DFT results

[DFT-r2SCAN] Th6TcPb2 (P-62m): N(EF) including spin-orbit coupling = 0.91 per eV per atom
[r2SCAN+rVV10] Sn3AsSe6 (P2_1/m): N(EF) including spin-orbit coupling = 0.32 per eV per atom
[r2SCAN+rVV10] US4I (P-1): N(EF) including spin-orbit coupling = 0.22 per eV per atom
[DFT-r2SCAN] Sc2BiP (P6_3/mmc): N(EF) including spin-orbit coupling = 0.49 per eV per atom
[DFT-r2SCAN] TaNbGe4 (C2/m): N(EF) including spin-orbit coupling = 0.27 per eV per atom
[DFT-r2SCAN] PtCu5Au2 (I4/mmm): N(EF) including spin-orbit coupling = 0.28 per eV per atom
[DFT-r2SCAN] ScHf3Co2 (Pmc2_1): N(EF) including spin-orbit coupling = 0.78 per eV per atom, cohesive energy with SOC = 5.44 eV atom⁻¹
[DFT-r2SCAN] YPt4In6 (I-42m): N(EF) including spin-orbit coupling = 0.19 per eV per atom
[r2SCAN+rVV10] AlSnS2 (P3m1): N(EF) including spin-orbit coupling = 0.13 per eV per atom
[DFT-r2SCAN] Ca2PtCu2 (Immm): N(EF) including spin-orbit coupling = 0.47 per eV per atom, cohesive energy with SOC = 3.88 eV atom⁻¹
[r2SCAN+rVV10] TlAuBr3 (Cmc2_1): N(EF) including spin-orbit coupling = 0.11 per eV per atom
[DFT-r2SCAN] Ca2Pd6BiSb (C2/m): N(EF) including spin-orbit coupling = 0.28 per eV per atom